a free-standing (011) film of 6 cation layers cut from polar orthorhombic (Pca21) Hf0.5Zr0.5O2, polar axis c, Hf and Zr in alternate planes, with 1 × (OH⁻ added on the positive face and H⁺ added on the negative face) per 37 Å² cell / r2SCAN+rVV10 (remark: not checked against measurements; the bare film is only metastable; sensitive to the arrangement of H) / change in ionisation energy from the bare film (from the bulk band edge, mean of both faces) -0.15 eV
freestanding ZrO$_2$ membrane with (110) faces and 6 cation layers, derived from the tetragonal P42/nmc polymorph, orientation given for a 3.6 × 3.6 × 5.2 Å bulk cell, each surface carrying 1 adsorbed HCl per 26 Å² / HSE06 on r2SCAN+rVV10 geometries (remark: not checked against measurements; the bare film is only metastable; it may have no barrier to the lower form; sensitive to the arrangement of H; only metastable) / change in ionisation energy from the bare film (from the bulk band edge, mean of both faces) -0.27 eV